Computed values

[r²SCAN] CaCu2SiS3Se (Cm): polycrystalline transverse sound velocity = 2.350 km s⁻¹, Debye temperature (elastic) = 288.4 K
[r²SCAN] NbK2Br2I4 (I4/mmm): mean atomic volume = 38 Å3/atom
[GGA-PBEsol] Sc2MgGeN4 (I-42m), -1.5% axial strain along [100] at fixed cross-section: calculated band gap = 2.7 eV
[LDA] VBaNaF6 (P312), (0001) plane strained biaxially by +1%: net spin moment = 0.2 μB per atom